Calculated properties

CdZn2S3 (space group Imm2), (100) surface, 9.7 Å film by HSE06 → mean distance to the nearest neighbour 2.338 Å, distance between the film's outermost nuclei 8.262 Å, shortest distance between two atoms 2.263 Å
Pd2CuAl3 (space group P-3m1), (11-20) surface, 6.4 Å film by r2SCAN → mean distance to the nearest neighbour 2.561 Å, distance between the film's outermost nuclei 4.393 Å, shortest distance between two atoms 2.516 Å
InTaO3 (space group C2/m), (110) surface, 12.5 Å film by PBEsol → mean distance to the nearest neighbour 1.984 Å, distance between the film's outermost nuclei 11.54 Å, shortest distance between two atoms 1.792 Å
TaPt₂(001) surface (space group Cmcm), t_film = 9.5 Å by r2SCAN → mean distance to the nearest neighbour 2.673 Å, distance between the film's outermost nuclei 7.058 Å, shortest distance between two atoms 2.665 Å